First-principles data

HSEsol gives tantalum substituting for platinum (Ta_{Pt}) in BPt₂ in P6₃/mmc, hexagonal (1 in 16) a density of states N(E) averaged over approximately EF ± 0.4 eV of 0.359 states/eV per atom.
r²SCAN predicts that S substituting for As (site 1 of 2) in In3PAsSb in Pm (1 in 4) has a lattice parameter a of 7.583 angstrom, a unit-cell parameter b of 4.406 angstrom, a c-axis lattice parameter of 10.70 angstrom, a doped-site bond distance d_avg, averaged over the 4 nearest neighbours of 2.674 angstrom and a per-atom volume change ΔV/V0 of 0.429 %.
GGA-PBEsol gives BaHfS₄Sr in I4mm, tetragonal a cell volume per atom of 26.0 A^3/atom.
HSE gives the Bi₄MgRh₂ (101̄1) surface in R3̄m, rhombohedral (3.9 Å film) a density of states N(E) averaged over approximately EF ± 0.2 eV of 0.542 states/eV per atom.
GGA-PBEsol predicts that a neutral hafnium vacancy (V_{Hf}) (site 1 of 2) in Hf₂N₄ScZr in P2/m, monoclinic (32-atom cell) has a density of states N(E) averaged over approximately EF ± 0.4 eV of 0.231 states/eV per atom.
DFT-LDA gives a neutral Hg vacancy (next to 2 S and 2 Se) in Hg3S2Se in Cm (36-atom cell, from the pure elements) (remark: doubtful: it includes the strain energy of another functional's geometry) a formation enthalpy of 2.61 eV.
rVV10 gives Mo₃NbS₄Se₄ in P6̄m2, hexagonal a single-crystal elastic constant C33 of 57.75 GPa, a single-crystal elastic constant C44 of 12.07 GPa and a νH of 0.262.
GAM gives a 2D slab of I₄InLiO₁₂ in P1̄, triclinic (2 layers) an E_vac − E_VBM of 6.82 eV.
GGA-PBEsol gives indium substituting for aluminum (In_{Al}) in AgAl₂Co in P3̄m1, trigonal (1 in 18) a lattice parameter a of 2.838 angstrom, a c-axis lattice parameter of 8.155 angstrom, a doped-site bond distance d_avg, averaged over the 3 nearest neighbours of 2.568 angstrom and a per-atom volume change ΔV/V0 of 1.427 %.
MEAM (force field) gives Ag₈Cu in P3̄1m, trigonal (remark: without LO-TO splitting) an ω_max(Γ) of 163 cm-1.
MACE-MPA-0 (machine-learned potential) gives MgAg2TiSe4 in I-4 a single-crystal elastic constant C44 of 15.39 GPa, a νH of 0.371, an aggregate compressional wave velocity VP of 3.433 km s⁻¹, a transverse wave speed cT in a polycrystalline solid of 1.554 km s⁻¹ and a θD from elastic constants of 173.4 K.
SevenNet-0 (machine-learned potential) predicts that Hf₄O₁₁Sr₄ in Pmm2, orthorhombic has a ΔHf of -3.21 eV per atom.
r2SCAN-L gives Ca5Ir3O12 in P-62m a density of states N(E) averaged over approximately EF ± 0.4 eV of 0.528 states/eV per atom.
r2SCAN+rVV10 predicts that the GaHfPdRu (100) surface in I4̄m2, tetragonal (6.3 Å film) has a γ_surf of 2.36 J/m2.
vdW-DF2 gives the Se₄Sn₃ (001) surface in C2/m, monoclinic (12.4 Å film) a density of states N(E) averaged over approximately EF ± 0.2 eV of 0.242 states/eV per atom.
HSE predicts that SrCaPb4Sn2Te8 in I4/mmm has a cell volume per atom of 34.2 A^3/atom.
HSE gives the Fe₅Ni₃PdPt (110) surface in P4mm, tetragonal (3.7 Å film) (remark: doubtful: it includes the strain energy of another functional's geometry) a γ_surf of 1.91 J/m2.
DFT-LDA predicts that the half-Heusler RhSbTi (110) surface (10.7 Å film) has an E_vac − E_VBM of 4.50 eV.
GGA-PBEsol gives Sn₂Te₅ in C2/m, monoclinic (remark: without LO-TO splitting) an ω_max(Γ) of 167 cm-1.
HSE gives the InSn₂ (001) surface in I4/mmm, tetragonal (22.1 Å film) an electron work function of 4.13 eV.
r2SCAN+D3(BJ)-ATM predicts that AgBaPdZn in R3m, rhombohedral has a density of states N(E) averaged over approximately EF ± 0.4 eV of 0.375 states/eV per atom.
GGA-PBEsol gives the (001) surface of SrY2Ni4Ga2 in C2/m (7.8 Å film) an electron work function of 3.17 eV.
HISS+SOC predicts that a sheet of SbP in P-1 (1 layer) has a calculated energy band gap of 0.00 eV.
BEEF-vdW gives a thin (110)-oriented layer of Al₂MnV (about 12 Å thick, with In for the outermost Al) (remark: doubtful) a density of states N(E) averaged over approximately EF ± 0.2 eV of 0.554 states/eV per atom, a spin polarisation near the Fermi level of -46.08 % and a largest local spin magnetic moment μ_spin of 2.205 μ_B.
HSE gives the Fe₄Ge₆Hf (001) surface in I4̄2m, tetragonal (13.0 Å film) (remark: doubtful: it includes the strain energy of another functional's geometry) a γ_surf of 2.02 J/m2.
WC gives AgLiSc₄Zn₂ in C2/m, monoclinic a density of states N(E) averaged over approximately EF ± 0.4 eV of 1.041 states/eV per atom.
GGA-PBEsol gives a neutral gallium vacancy (V_{Ga}) (site 4 of 6) in AsGa₃NP in P3m1, trigonal (36-atom cell) a largest local spin magnetic moment μ_spin of 0.522 μ_B.
GGA-PBEsol gives IPdTe in P4₂/mmc, tetragonal a cell volume per atom of 29.1 A^3/atom.
HSE gives CoGeSn in F4̄3m, cubic a density of states N(E) averaged over approximately EF ± 0.2 eV of 0.407 states/eV per atom and a Fermi-surface average of vF of 7.541 10⁵ m/s.
r²SCAN gives the (110) surface of Ni8Cu in I4/mmm (5.2 Å film) a net magnetization of 0.70 μB per atom.
r²SCAN gives a (100) film of BaAuNiSn2 (about 9 Å thick (on the ordered crystal's own axes), with In for the outermost Sn) a density of states N(E) averaged over approximately EF ± 0.2 eV of 0.575 states/eV per atom.
r2SCAN+rVV10 predicts that the Cu₃NiSi₂Sr₂ (112̄0) surface in P3m1, trigonal (4.1 Å film) has a γ_surf of 1.28 J/m2.